V_O + 2H defect complex in low-density amorphous InGaZnO4 (5.53 g cm⁻³), site-averaged / DD-PBE0 + transition-state theory with r2SCAN prefactors (remark: a learned potential made the glass; not checked against measurements) / lg(k/s⁻¹) for the lowest-barrier H jump from metal to metal at 100 °C in charge state 0: 1.4 / lg(k/s⁻¹) for the lowest-barrier H jump from metal to metal at 250 °C in charge state 0: 4.7 / lg(k/s⁻¹) for the lowest-barrier H jump from metal to metal at 400 °C in charge state 0: 6.6